Computed values

Q: What does DFT-r2SCAN give for Cs2Rh2Se3S (space group Cm)?
A: The atomic volume is 24.8 A^3/atom.

Q: What does vdW-DF-C09 give for a Hg atom occupying a Zn lattice site (HgZn) in Sc3Cu2Zn3 (space group P-62m) (on 1 of 9 sublattice sites) (remark: doubtful: it includes the strain energy of another functional's geometry)?
A: The substitutional energy is -0.55 eV.

Q: What does DFT-PBEsol give for the (10-10) face of HfPdAs (space group P-62m) (slab thickness = 5.7 Å)?
A: The density of states within about 0.2 eV of the Fermi energy is 0.854 states/eV per atom.

Task: estimate the DFT-r2SCAN result for a neutral N vacancy (next to 6 Ti) in Ti5Hf2C2N5 (space group P-1) (28-atom cell).
Answer: density of states within about 0.4 eV of the Fermi energy 0.343 states/eV per atom

Q: What does MS-PBEl give for Nb12SeS3 (space group Fm-3) (remark: doubtful: it includes the strain energy of another functional's geometry)?
A: The ΔHf is -0.14 eV/atom.

Q: What does DFT-r2SCAN give for CuCoS2 (space group R-3m)?
A: The electron effective mass m* is 0.49 m0.

Task: estimate the PET-OMAD-S (machine-learned potential) result for the (110) surface of Sc2SbTe (space group P4/mmm) (8.7 Å film).
Answer: surface energy per unit area 0.55 J m-2

Task: estimate the DFT-HSE06 result for a neutral Sb vacancy (7-fold site) in Ba7Sb4O (space group C2/m) (36-atom cell, from the pure elements) (remark: doubtful: it includes the strain energy of another functional's geometry).
Answer: E_f 3.36 eV

Q: What does vdW-DF2 give for a neutral La vacancy (site 2 of 3) in La5As4Bi (space group R-3m) (40-atom cell)?
A: The density of states within about 0.4 eV of the Fermi energy is 0.379 states/eV per atom.

Q: What does DFT-r2SCAN give for the (100) face of LaRhSn3 (space group I4mm) (slab thickness = 7.1 Å)?
A: The WF is 4.09 eV.

Task: estimate the DFT-PBEsol result for Pd substituting for Pt (site 2 of 3) in La3Pt4 (space group R-3) (1 in 16).
Answer: substitutional energy 0.41 eV

Q: What does DFT-r2SCAN give for a Sb atom occupying a S lattice site (SbS) (site 3 of 3) in Ag2SiS3 (space group P2_1/c) (on 1 of 12 sublattice sites)?
A: The total magnetic moment per cell is 1 μ_B and the maximum local spin moment is 0.194 μ_B.

Q: What does DFT-HSE06 give for the (100) face of Na2HgSnSe4 (space group I-4) (slab thickness = 10.1 Å)?
A: The calculated bandgap energy is 2.53 eV.

Task: estimate the DFT-r2SCAN result for Sc3PdAg2 (space group P4/mmm).
Answer: unit cell dimension a 3.365 angstrom, c 10.18 angstrom, calculated density 6.586 g/cc, mean nearest-neighbour (NN) spacing 2.909 angstrom and minimum distance between any two atoms 2.869 angstrom

Task: estimate the PET-MAD-S 1.6 (machine-learned potential) result for a neutral C vacancy (site 2 of 2) in HfTi6SiC4 (space group P-6m2) (48-atom cell, from the pure elements).
Answer: E_f 2.27 eV

Task: estimate the DFT-r2SCAN result for the (010) surface of CdHg2S3 (space group Cc) (18.6 Å film).
Answer: surface energy per unit area 0.34 J m-2

Q: What does optPBE-vdW give for TaNb3Ru4 (space group I4/mmm)?
A: The atomic volume is 16.1 A^3/atom.

Task: estimate the DFT-r2SCAN result for an In atom occupying a Mg lattice site (InMg) in Mg2LaPt (space group Cmcm) (on 1 of 12 sublattice sites).
Answer: unit cell dimension a 4.334 angstrom, b-axis lattice constant 10.43 angstrom, c 8.305 angstrom, average of the 12 shortest interatomic distances from the doping site 3.220 angstrom and relative variation of the volume per atom 0.026 %

Task: estimate the SevenNet-0 (machine-learned potential) result for NbMo5Pt2 (space group P-4m2).
Answer: G_Hill 51.59 GPa, aggregate Young's modulus Y (VRH) 144.6 GPa, highest Γ-point phonon frequency of the simulation cell 253.5 cm^-1, ΔH_mix relative to Mo3Pt (Pm-3n) and Nb3Pt (Pm-3n) -39.28 meV per atom, Poisson's ratio νH in the Hill approximation 0.401 and longitudinal acoustic velocity (polycrystalline average) 5.035 km s⁻¹

Task: estimate the DFT-PBEsol result for the (101) face of V4WIr5 (space group P4/mmm) (slab thickness = 10.8 Å) (remark: doubtful: the cells may differ in a second way, such as a distortion that only some of them made, so their differences needn't come from the stated change).
Answer: density of states within about 0.2 eV of the Fermi energy 0.960 states/eV per atom

Task: estimate the PET-OMat-S (machine-learned potential) result for SrCaMoAgO6 (space group Cm).
Answer: atomic volume 13.9 A^3/atom

Q: What does rev-vdW-DF2 give for a neutral Ir interstitial in IrAl5 (space group I4/mcm) (48-atom cell, Al-rich) (remark: doubtful: it includes the strain energy of another functional's geometry)?
A: The E_f is 1.74 eV.

Task: estimate the DFT-r2SCAN result for a Sc atom occupying a Ti lattice site (ScTi) (site 1 of 3) in Ti5Ge (space group C2/m) (on 1 of 30 sublattice sites).
Answer: substitutional energy 0.17 eV

Q: What does AM05 give for the (101) face of Rh2AgSn2 (space group P4/mbm) (slab thickness = 11.4 Å) (remark: doubtful: it includes the strain energy of another functional's geometry)?
A: The surface energy per unit area is 1.44 J m-2.

Q: What does DFT-HSE06 give for a Ta atom occupying a Zr lattice site (TaZr) in ZrNi2Si2 (space group I4/mmm) (on 1 of 5 sublattice sites)?
A: The substitutional energy is 1.62 eV.

Q: What does DFT-HSE06 give for a S atom occupying an O lattice site (SO) in KPtO6I (space group P312) (on 1 of 18 sublattice sites)?
A: The unit cell dimension a is 5.196 angstrom, the c is 6.188 angstrom, the average of the 2 shortest interatomic distances from the doping site is 2.315 angstrom and the relative variation of the volume per atom is 3.415 %.

Q: What does SevenNet-0 (machine-learned potential) give for Fe3Pt (space group P6_3/mmc) (remark: without LO-TO splitting)?
A: The highest phonon wavenumber at q = 0 (without LO–TO splitting) is 231 cm^-1.

Task: estimate the DFT-HSE06 result for Sr substituting for Ca in Ca2RhPt3Si4 (space group C222) (1 in 6).
Answer: substitutional energy 0.35 eV

Task: estimate the DFT-r2SCAN result for Ag substituting for Pt in TiIrPt2 (space group P4/mmm) (1 in 16).
Answer: substitutional energy 1.59 eV

Task: estimate the DFT-r2SCAN result for a neutral Po vacancy in Rb2PoBr6 (space group I4/m) (36-atom cell).
Answer: total magnetic moment per cell 4 μ_B and maximum local spin moment 0.663 μ_B

Q: What does PBEsol+D3 give for a Tl atom occupying a Cd lattice site (TlCd) in Mg3CdS4 (space group P-43m) (on 1 of 8 sublattice sites) (remark: doubtful: the moment doesn't fit the electron count, so bands are partly filled on this k-mesh)?
A: The total magnetic moment per cell is 0.750 μ_B and the maximum local spin moment is 0.180 μ_B.

Q: What does MS-PBEl give for a neutral missing Fe atom (VFe) in FeCoSi (space group P-62m) (27-site supercell, all Δμ = 0 relative to the elemental phases) (remark: doubtful: it includes the strain energy of another functional's geometry)?
A: The E_f is 1.77 eV.